DFT results

r2SCAN predicts that Pca2₁ HfO2 with 6.25% Mg on cation sites, compensated by vacancies on 3.12% of O sites ((111) layer biaxially strained by -2%, one Hf30Mg2O62 quasirandom cell, no configurational averaging) (remark: not checked against measurements) has a lattice constant a of 5.188 Å, a cell length b of 5.007 Å and a lattice constant c of 5.034 Å.
PBEsol predicts that h-BN-like ZnS with 16.7% Cd substitution on the cation sublattice, layers constrained to be planar (no applied stress, one SQS realization with cell contents Zn40Cd8S48) (remark: not checked against measurements) has a lattice constant a of 4.009 Å and a lattice constant c of 5.719 Å.
LDA gives beryllium and zirconium co-doped AlN, hexagonal BN-like polymorph with planarity enforced, 4.17% and 4.17% of cation sites respectively (no applied stress, one SQS realization with cell contents Al44Be2Zr2N48) (remark: not checked against measurements) a lattice constant a of 3.282 Å and a lattice constant c of 4.146 Å.
LDA predicts that perovskite SrZrO3 with 2 interstitial H and 1 Sr vacancy in 8 formula units (lowest arrangement found, stress-free, space group Pm, pseudocubic axes a ≤ b ≤ c) (remark: not checked against measurements) has an a of 4.020 Å, a unit-cell dimension b of 4.064 Å, a lattice parameter c of 4.082 Å, a volume per formula unit of 66.67 Å3, an average M–X–M angle between connected octahedra of 153.7 degrees and a maximum absolute deviation of the lattice angles α, β, γ from 90° of 0.5 degrees.
LDA gives Pca2₁ HfO2 with 6.25% Ba on cation sites, compensated by vacancies on 3.12% of O sites ((111) layer biaxially strained by -2%, one Hf30Ba2O62 quasirandom cell, no configurational averaging) (remark: not checked against measurements) a lattice constant a of 5.187 Å, a cell length b of 4.931 Å and a lattice constant c of 5.015 Å.
LDA predicts that Ga/Gd co-doped rocksalt AlN with 4.17% Ga and 4.17% Gd on the cation sites (no applied stress, one SQS realization with cell contents Al44Ga2Gd2N48) (remark: not checked against measurements) has a lattice constant a of 4.075 Å.
As measured, LiF (Fm-3m) has a = 4.027 Å. PBEsol predicts that LiF (lithium fluoride) in Fm-3m has an a of 4.008 Å.
r2SCAN+rVV10 gives layered hexagonal (held flat) Al0.75Sc0.25N with Hf on 6.25% of the cation sites and compensating vacancies on 2.08% of the cation sites (clamped to the wurtzite phase's (0001) plane at -2% biaxial strain, one quasi-random Al32Sc12Hf3N48 cell) (remark: not checked against measurements) a lattice constant a of 3.208 Å and a lattice constant c of 4.611 Å.
r2SCAN predicts that zb-AlN:Fe with Fe on 4.17% of cation sites (no applied stress, one SQS realization with cell contents Al46Fe2N48) (remark: not checked against measurements) has a lattice constant a of 4.377 Å.
LDA predicts that layered hexagonal (held flat) AlN with O on 6.25% of the anion sites and compensating vacancies on 2.08% of the cation sites (clamped to the wurtzite phase's (0001) plane at -1% biaxial strain, Al47N45O3 cell) (remark: not checked against measurements) has a lattice constant a of 3.058 Å and a lattice constant c of 4.384 Å.
PBEsol predicts that zinc blende AlN with Be on 16.7% of the cation sites and Si on 16.7% of the cation sites (stress-free, one quasi-random Al32Be8Si8N48 cell) (remark: not checked against measurements) has a lattice constant a of 4.279 Å.
PBEsol gives Ga/Y co-doped rocksalt AlN with 12.5% Ga and 12.5% Y on the cation sites (no applied stress, one SQS realization with cell contents Al36Ga6Y6N48) (remark: not checked against measurements) a lattice constant a of 4.205 Å.
PBEsol gives silicon-doped zinc blende ZnO, 2.08% of cation sites, with vacancy compensation on 2.08% of cation sites (no applied stress, one SQS realization with cell contents Zn46SiO48) (remark: not checked against measurements) a lattice constant a of 4.542 Å.
r2SCAN gives ZnO:Ce with compensating cation vacancies, layered hexagonal with the layers fixed flat, cation-site fractions 4.17% Ce and 4.17% vacant (no applied stress, one SQS realization with cell contents Zn44Ce2O48) (remark: not checked against measurements) a lattice constant a of 3.431 Å and a lattice constant c of 4.481 Å.
PBEsol gives polar orthorhombic (Pca21) Hf0.5Zr0.5O2 with uncompensated vacancies on 3.12% of the O sites ((001) film at -2% biaxial strain, one quasi-random Hf16Zr16O62 cell) (remark: not checked against measurements) a lattice constant a of 5.134 Å, a cell length b of 4.935 Å and a lattice constant c of 5.110 Å.
LDA gives wurtzite GaN with Li on 8.33% of the cation sites and Zr on 16.7% of the cation sites (stress-free, one quasi-random Ga36Zr8Li4N48 cell) (remark: not checked against measurements) a lattice constant a of 3.239 Å and a lattice constant c of 5.133 Å.
LDA predicts that rutile TiO2 with 2 Sc for Ti and 1 O vacancy in 8 formula units (lowest arrangement found, (101) film clamped to the lattice of MoO2, space group P1, the ideal rutile cell's axes) (remark: not checked against measurements; the film keeps a shear from its dopants' order) has an a of 4.581 Å, a unit-cell dimension b of 4.817 Å and a lattice parameter c of 2.997 Å.
LDA predicts that magnesium and silicon co-doped Al0.75Sc0.25N, hexagonal BN-like polymorph with planarity enforced, 4.17% and 4.17% of cation sites respectively (no applied stress, one SQS realization with cell contents Al32Sc12Si2Mg2N48) (remark: not checked against measurements) has a lattice constant a of 3.379 Å and a lattice constant c of 4.197 Å.
r2SCAN+rVV10 predicts that polar o-ZrO2 co-doped on the cation sublattice with Ca (3.12%) and W (3.12%) (no applied stress, one SQS realization with cell contents Zr30CaWO64) (remark: not checked against measurements) has a lattice constant a of 5.275 Å, a cell length b of 5.064 Å and a lattice constant c of 5.089 Å.
PBEsol gives Al0.75Sc0.25N:Zr with compensating cation vacancies, layered hexagonal with the layers fixed flat, cation-site fractions 6.25% Zr and 2.08% vacant (pinned to the wurtzite polymorph's (0001) surface mesh, biaxial in-plane strain of -1%, cation disorder from a single Al32Sc12Zr3N48 SQS) (remark: not checked against measurements) a lattice constant a of 3.251 Å and a lattice constant c of 4.529 Å.
LDA predicts that cubic zinc-blende Al0.75Sc0.25N with 4.17% of the cations substituted by Zn and 4.17% by Hf (no applied stress, one SQS realization with cell contents Al32Sc12Hf2Zn2N48) (remark: not checked against measurements) has a lattice constant a of 4.487 Å.
r2SCAN gives layered hexagonal (held flat) Al0.75Sc0.25N with Si on 6.25% of the cation sites and compensating vacancies on 2.08% of the cation sites (clamped to the wurtzite phase's (0001) plane at +2% biaxial strain, one quasi-random Al32Sc12Si3N48 cell) (remark: not checked against measurements) a lattice constant a of 3.280 Å and a lattice constant c of 4.406 Å.
r2SCAN+rVV10 gives Zn/Ge co-doped rocksalt GaN with 8.33% Zn and 8.33% Ge on the cation sites (no applied stress, one SQS realization with cell contents Ga40Zn4Ge4N48) (remark: not checked against measurements) a lattice constant a of 4.215 Å.
PBEsol gives wurtzite ZnO with Y on 12.5% of the cation sites and compensating vacancies on 6.25% of the cation sites (stress-free, one quasi-random Zn39Y6O48 cell) (remark: not checked against measurements) a lattice constant a of 3.253 Å and a lattice constant c of 5.236 Å.